First-principles data

Within r2SCAN+rVV10, KLiPaCl$_6$ [P-31c] is found to have a saturation magnetic polarisation J$_s$ of 0.044 T.